Calculated properties

r2SCAN gives Mg5Ag4Zn (space group P4/mmm) a spectral width of the hyperbolic regime of 0.00 eV and a mean imaginary part of the interband dielectric function from 800 to 2500 nm of 25.
r2SCAN gives ScZr2TaC4 (space group P2/m) a g(EF) of 0.14 per eV per atom.
r2SCAN gives Sc7GeS5 (space group Cmcm) a volume per atom of 18.6 Å^3/atom.
r2SCAN predicts that Fe3Rh4Ir2 (space group C2/m) has a Fe 3d orbital occupancy per atom of 6.5, an iron 3d band centre (filled states only, Fermi level at zero) of -3.45 eV, a Rh 4d orbital occupancy per atom of 8.3, a rhodium 4d band centre (filled states only, Fermi level at zero) of -2.99 eV, an Ir 5d orbital occupancy per atom of 7.9 and an iridium 5d band centre (filled states only, Fermi level at zero) of -3.57 eV.
r2SCAN gives Li2PtF6 (space group P4_2/mnm) a cohesive energy including spin-orbit coupling of 3.87 eV/atom.
r2SCAN gives Y2Au4Zn3In (space group P-4m2) a volume per atom of 20.1 Å^3/atom.
r2SCAN gives Ag2Zn2Al3 (space group P2_1/c) a mean Bader charge on silver atoms of -0.67 e, a mean Bader charge on zinc atoms of -0.25 e and a mean Bader charge on aluminum atoms of 0.61 e.
r2SCAN gives Ba2La2O5 (space group Pnma) a band gap pressure coefficient of 34.6 meV/GPa, a computed band-gap deformation potential dE_g/d ln V of -2.31 eV, a computed logarithmic volume derivative of the minimum direct bandgap of -2.10 eV and a bulk modulus of 66.8 GPa.
r2SCAN + SOC predicts that Sr2SnGeSe4 (space group P2/m) has a spin-orbit-induced spin splitting in the valence band of 0.00 meV, a k-linear spin-splitting coefficient of the valence band of 0.00 eV Å, a CB spin splitting of 0.00 meV and a SOC-induced spin-splitting parameter α (conduction band) of 0.00 eV Å.
r2SCAN shifted to the HSE06 gap gives BaAcTcN4 (space group P2_1/m) a n∞ of 2.42, an electronic part of the relative permittivity (εel) of 5.85, a n(589 nm) of 2.57, a long-wavelength birefringence of 0.102, a double refraction for 589 nm light of 0.120 and an Abbe number Vd of 11.
r2SCAN predicts that Pt5Au3 (space group Cmmm) has a shear modulus μ of 42.1 GPa, a Young modulus of 119 GPa, a Poisson coefficient of 0.41, a density ρ of 20.2 g cm⁻³, a bulk modulus of 221 GPa and a universal anisotropy factor AU of 0.97.
r2SCAN+rVV10 predicts that Cs2InBi2 (space group C2/m) has a σ_abs/V for a small spherical nanoparticle in water at λ = 400–700 nm of 12 μm²/μm³ and a σ_abs/V for a small spherical nanoparticle in water at λ = 700–1350 nm of 3.8 μm²/μm³.
r2SCAN+U predicts that AgZnNiF6 (space group C2/c) has a m*h,b of 3.6 m_e, an effective hole mass mh parallel to [101] of 5.1 m_e and an effective mass of holes at 27° to the a-axis of 8.8 m_e.
r2SCAN+rVV10 shifted to the HSE06 gap gives Cs2CdCrS4 (space group Fddd) a computed offset of the absorption onset above the band gap of 0.01 eV, a direct optical absorption onset E_onset at 10 μm⁻¹ of 2.52 eV, a direct absorption coefficient at 589 nm of 0.00 per μm and an ideal PCE at 0.5 μm absorber thickness (direct transitions only) of 14.5 %.
r2SCAN gives Mg2RuIn (space group Imm2) a CIELAB lightness L* of 75, a CIELAB a* of -1, a b* of -1 and a CIE 1976 a,b chroma of 1.
r2SCAN+rVV10 gives La5AlSe4 (space group I4/m) a plasma energy ħω_p of 3.00 eV, a √⟨v_F²⟩ of 5.00 ×10⁵ m/s, a ρλ of 28.2 ×10⁻¹⁶ Ω m², a minimum plasma frequency of 2.76 eV, a largest principal plasma frequency of 3.44 eV and a resistivity–mean free path product along the best axis of 22.1 ×10⁻¹⁶ Ω m².
r2SCAN+rVV10 gives TlPdI2Br6 (space group P1) a computed lowest direct bandgap of 0.47 eV and a computed SOC-corrected band gap of 0.22 eV.
r2SCAN gives La2Rh5SnB2 (space group P4/mbm) a real part of the relative permittivity at 633 nm of 9.7 and an imaginary relative permittivity (2nk) at 633 nm of 15.
r2SCAN gives Ti4InC3 (space group P6_3/mmc) a computed energy gap of 0.00 eV.
r2SCAN+rVV10 shifted to the HSE06 gap predicts that Au2GeTe2 (space group P2_1/c) has a computed offset of the absorption onset above the band gap of 0.07 eV, a direct optical absorption onset E_onset at 10 μm⁻¹ of 1.29 eV, a direct absorption coefficient at 589 nm of 40 per μm and an ideal PCE at 0.5 μm absorber thickness (direct transitions only) of 21.8 %.
HSE06 predicts that TlScP2Se7 (space group C2) has a computed lowest direct bandgap of 2.26 eV, a computed SOC-corrected band gap of 2.23 eV and a computed lowest direct bandgap including spin-orbit interaction of 2.23 eV.
r2SCAN+rVV10 predicts that NH4SbF6 (space group C2/c) has an effective electron mass at 16° to the ab-plane normal of 0.81 m_e, an electron effective mass along b of 0.82 m_e and a me* (16° from [100]) of 0.83 m_e.
r2SCAN predicts that HfTiAu6 (space group Pmm2) has a volume per atom of 17.5 Å^3/atom.
r2SCAN+rVV10 gives RbHg2I (space group Cmcm) a distance to the convex hull of 90 meV per atom, an E_coh of 1.71 eV/atom, a density ρ of 6.83 g cm⁻³ and a ΔHf (incl. SOC) of -0.728 eV/atom.
r2SCAN+rVV10 predicts that AlPS4 (space group C2/m) has a hole effective mass at 13° from the normal to the bc plane of 0.74 m_e, a m*h,b of 1.6 m_e and a hole effective mass at 13° from the c axis of 3.9 m_e.
r2SCAN+U predicts that CaCrO3 (space group Pnma) has a shear modulus μ of 108 GPa, a Young modulus of 274 GPa, a Poisson coefficient of 0.26, a density ρ of 4.44 g cm⁻³, a bulk modulus of 194 GPa and a universal anisotropy factor AU of 0.08. Measurements on it find a bulk modulus of 189 GPa (perovskite, 298 K, high-pressure x-ray diffraction).
HSE06 gives Cd2(SeO4)(OH)2 (space group C2/c) a computed lowest direct bandgap of 4.01 eV and a computed SOC-corrected band gap of 3.84 eV.
r2SCAN gives AlMoSbO6 (space group P-31c) a Bader volume averaged over Al sites of 3.1 Å3, a Bader volume averaged over Mo sites of 10.7 Å3, a Bader volume averaged over Sb sites of 8.9 Å3 and a Bader volume averaged over O sites of 12.0 Å3.
r2SCAN predicts that NbV6W (space group Amm2) has a total DOS at the Fermi energy calculated with SOC of 1.28 per eV per atom and a cohesive energy including spin-orbit coupling of 5.21 eV/atom.
r2SCAN+rVV10 predicts that RbZnNpS3 (space group Cmcm) has a Vzz at the Rb nucleus of 1.04 ×10²¹ V/m², an electric field gradient asymmetry η at the rubidium nucleus of 0.88, an abs(CQ) for Rb of 3.35 MHz, a highest nuclear quadrupole resonance frequency of rubidium of 1.88 MHz, a Vzz at the Zn nucleus of -5.09 ×10²¹ V/m² and an electric field gradient asymmetry η at the zinc nucleus of 0.17.
r2SCAN predicts that Ba5Pd2Sn (space group I4/mcm) has a K0 of 25 GPa.
r2SCAN gives Y2Cu2Sn3 (space group Cmcm) an ε″ (interband, 0.5 eV) of 50, an ε″ (interband, 0.75 eV) of 28, an ε″ (interband, 1 eV) of 26, an ε″ (interband, 1.25 eV) of 25, an ε″ (interband, 1.5 eV) of 23 and an ε″ (interband, 2 eV) of 24.